First-principles data

With r2SCAN+rVV10, we obtain for BaSrCa2S4 in Imma an energy spacing of the two uppermost valence bands of 0.00 eV.
With r²SCAN, we obtain for Ba2AgGa2 in C2/m a formation energy per atom of -0.40 eV/atom.
Calculations on triclinic NH4HPO3F in P-1 with HSE06 yield a calculated energy gap of 7.52 eV.
Calculations on rhombohedral LaScS2 in R-3m with r²SCAN yield a K_0 of 93 GPa.
With r²SCAN, we obtain for rhombohedral HgIrF6 in R-3 a d_NN(Ir–F) of 1.94 Å and a d_NN(Hg–F) of 2.32 Å.
With r²SCAN, we obtain for tetragonal PdCuAu in I4mm (remark: metallic, and in good metals electrons carry most of the heat) a Wiedemann–Franz electronic thermal conductivity at 300 K of 340 W m-1 K-1, a K/G of 4.16, a speed of longitudinal sound waves of 3.99 km s⁻¹, a transverse acoustic velocity of 1.70 km s⁻¹, an average acoustic velocity of 1.92 km s⁻¹, a Debye characteristic temperature of 234 K and a lower limit of lattice thermal conductivity of 0.69 W m-1 K-1.
Calculations on triclinic SrAg2BiF8 in P-1 with r²SCAN yield an absolute local spin moment on Ag including SOC of 0.32 μB and a total m_s (with SOC) of 0.97 μB per formula unit.
Calculations on orthorhombic Zr2Ni3Ir3 in Pmmm with r²SCAN yield a net magnetization of 0.17 T and a spin polarisation at the Fermi level of -8 %.